## C replacing O in a stack of amorphous HfO2 and amorphous SiO2 between TiN(001) electrodes, O excess 1.7 nm⁻², 10.6 Å from the electrode's outer plane at interface 1 (with the amorphous HfO2) and 1.6 Å from the boundary between the oxides, in the amorphous HfO2, at a site bonded to 3 Hf, 8.6×10¹³ per cm²
hybrid DFT (HSE06) results
remark: one site in one model; includes a wider rearrangement of the stack; a lone defect's would differ; not checked against measurements
defect formation energy (DFE) at the electrode's E_F, w.r.t. C(graphite) and molecular O2: 5.23 eV